| compound | case | theory | remark | net Bader charge of the reacting Cu atom at the TS [e] | net Bader charge of the reacting Ru atom at the TS [e] | net Bader charge of the reacting C atom at the TS [e] |
|---|---|---|---|---|---|---|
| bare Cu(111) | reaction Ru(tmm)(CO)3 → Ru(tmm)(CO)2* + CO* (Ru(tmm)(CO)3 = tricarbonyl(trimethylenemethane)ruthenium) at a full inhibitor layer of 1-hexyne (bound by BuCCH → C6H9* + ½ H2; 6.1 per nm²), less one molecule per cell,, 1.48 nm² cell | r²SCAN+rVV10 | the inhibitors move aside, over an unknown barrier | 0.08 | 0.68 | 0.69 |